Simulation summary

scalar-relativistic r2SCAN run on an isolated pair of neutral K and Cr atoms, lowest electronic state found, spin-unrestricted finished: net number of unpaired electrons at 1.8 Å = 5, net number of unpaired electrons at 2 Å = 5, net number of unpaired electrons at 2.2 Å = 5, net number of unpaired electrons at 2.4 Å = 5, net number of unpaired electrons at 2.6 Å = 5
DFT (LDA) run on anatase TiO2 with 3 Ga for Ti and 1 interstitial Ga in 16 formula units, lowest arrangement found, stress-free, space group P1, the ideal anatase cell's axes a ≤ b (remark: not checked against measurements) finished: cell parameter a = 3.774 Å, b = 3.790 Å, lattice parameter c = 9.398 Å, volume per formula unit = 33.60 Å3, maximum deviation from 90° of the angles between lattice vectors = 0.1 °
ωB97X-D3(BJ) run on gaseous InMe2(dmp), name: (3-dimethylaminopropyl)dimethylindium (DADI) finished: minimum In–C distance between central atom and ligand = 2.166 Å, longest In–C distance from the central atom to a ligand = 2.181 Å, r(In-N) = 2.386 Å, smallest carbon–indium–carbon angle = 118 °, maximum C-In-C angle = 121 °, narrowest C–In–N angle = 82 °
DFT-PBEsol run on substitutional P on the Ti site at the coherent C54 TiSi₂(001)/O-terminated α-quartz SiO₂(0001) interface, 1 solute per 0.59 nm², 1:1 surface-cell coincidence, twist 0.1°, SiO₂ strain -2.9% and -3.4%, axes set so that a < b < c (remark: not checked against measurements; an idealized interface, with no sites tried inside the SiO2; the solute relaxes over 1 Å off that site) finished: min E_seg vs. substitutional solute in bulk TiSi₂ (E_seg < 0: segregation favored) = -2.10 eV
transition-state theory on optB88-vdW//r2SCAN+rVV10 run on Si(100)-(2×1):H with one H per dimer atom, reaction Si-H* + SiMe3(NMe2) → Si-SiMe3* + HNMe2 (SiMe3(NMe2) = (dimethylamino)trimethylsilane), A = 1.18 nm², P = 10 Pa (remark: not checked against measurements) finished: log10[k_des(product) (s⁻¹)] at 250 °C = 12.7
PBE0-D3(BJ)//ωB97X-D3(BJ) run on gas-phase dissociative electron attachment e⁻ + AgCl(CNMe) → AgCl⁻ + CNMe, CNMe: methyl isocyanide (remark: not checked against measurements) finished: thermodynamic threshold (T = 0 K) = 0.16 eV
LAK on r2SCAN geometries run on amorphous In-Ga-Zn-O (In:Ga:Zn = 2:1:2), Zn atom (bonded to 5 O at 1.95 to 2.18 Å), defect-free, melt-quenched sample 2 (remark: such values missed their lab check; a learned potential made the glass) finished: QCC C_Q for Zn-67 = 6.6 MHz
transition-state theory on rev-vdW-DF2//r2SCAN+rVV10 run on amorphous SiO₂ with a surface Si-CH₃ density of 4.1 nm⁻², etch step (*O)3Si(CH3) + HF(g) + H2O(g) → (*O)3SiF + CH4(g) + H2O(g) (HF replacing CH3, with H2O as the proton's relay), four-coordinate Si site, Si-O = 1.61/1.64/1.66 Å and Si-C = 1.84 Å in the initial state, 1.84 Å bond dissociates, 1.45 nm² periodic cell (remark: r2SCAN+rVV10 missed its lab check on barriers; a lower path may exist; may include the release of crowding strain; one patch of a glass that a learned potential made; one site of one small amorphous model) finished: log10 of the elementary-step rate constant in s⁻¹ from the adsorbed state at T = 25 °C = -27.6, log10 of the elementary-step rate constant in s⁻¹ from the adsorbed state at T = 250 °C = -10.8, log10 of the elementary-step rate constant in s⁻¹ from the adsorbed state at T = 600 °C = -1.9
ωB97M-V/SMD//B3LYP-D4 with no outer waters run on the aqueous conversion of [Ni(C2H3O2)(OH)(H2O)4] (octahedral, triplet, ligand bound by 1 carboxyl O) to [Ni(C2H3O2)(OH)(H2O)3] (square pyramidal, triplet, ligand bound by 1 carboxyl O), balanced by liquid water; ligand, in any protonation state: acetate (remark: not checked against measurements) finished: standard Gibbs free energy change at 25 °C = 13.1 kJ mol⁻¹
ωB97M-V//ωB97X-D3(BJ) run on gas-phase dissociative electron attachment e⁻ + LaCp → La + Cp⁻ (remark: not checked against measurements; a ground state's spin is unsure; spin-contaminated; an atom's spin-orbit lowering may be too small) finished: thermodynamic threshold (T = 0 K) = 2.30 eV
DFT-r2SCAN run on B2 AlRu (space group Pm-3m), Pd_Ru center (remark: not checked against measurements) finished: defect relaxation volume = 1.0 Å3, slope of the defect formation energy versus biaxial strain in the (001) plane (tensile positive) = -15 meV/%, dE_f/dε (uniaxial stress ∥ [100], tensile ε > 0) = -5 meV/%
r2SCAN-D4//PBE0-D3(BJ) run on gas-phase reaction AlCl2(NHEt) → AlCl2(NH2) + C2H4 (remark: not checked against measurements) finished: ΔrH(298 K) = 68.3 kJ mol⁻¹